Calculated properties

Crystal  Symmetry  Theory  Remark  Enthalpy of mixing ΔH_mix from the Cmc21 end members Ga3AsP2 and In3AsP2 [meV per atom]
As2Ga5InP4  P1, triclinic  PBE+D3  doubtful: it includes the strain energy of another functional's geometry  5.403